Simulation summary

compound; space group; system; theory; remark; result
ZrO2; -; (110) film, about 7 Å thick; PBEsol; -; "lattice constant a 5.658 Å; lattice constant b 10.66 Å; mean distance to the nearest neighbour 1.995 Å; height between the outermost atoms 5.868 Å"
rhombohedral Co3Ti; R-3m; (0001) slab, 12.3 Å film; PBEsol; doubtful; net moment 0.68 μB/atom